Computed values

According to PBEsol, Mn2Fe2PtNi3 (I4mm) has a magnetic moment of 1.29 μ_B/atom. At the WC level, Cu5Fe (Cmmm) shows a magnetic moment of 0.46 μ_B/atom.